Simulation summary

PBEsol+D3 gives Mg2Ge2PSbAs2 in C2 a reciprocal of the direction-averaged inverse hole effective mass of 0.139 mₑ and an excess enthalpy over a mechanical mixture of C2 Mg2Ge2PAs3 and C2 Mg2Ge2PSb3 of 3.398 meV/atom.